* In2AlSb2As (No. 156), neutral In_Sb center (next to 3 Al and 1 In), 24-atom cell, μ_i = μ_i(pure element): MACE-MPA-0 (machine-learned potential) formation enthalpy 1.18 eV
* SrGa2In2 (No. 44): PBE+D4 (remark: doubtful: it includes the strain energy of another functional's geometry) E_form -0.28 eV atom⁻¹
* Fe3SSe2 (No. 156), 2D form, 1-layer slab: DFT (LDA) (remark: doubtful) density of states N(E) averaged over approximately E_F ± 0.2 eV 1.203 states/eV per atom, max. atomic spin moment m_s 2.232 Bohr magnetons
* Hg3PbS4 (No. 221): DFT-PBEsol mass density 9.003 g cm⁻³, average nearest-neighbor distance 2.785 angstrom, a-axis lattice constant 5.571 angstrom, Pb–neighbour distance averaged over the 6 closest atoms 2.785 angstrom, Hg–neighbour distance averaged over the 6 closest atoms 2.785 angstrom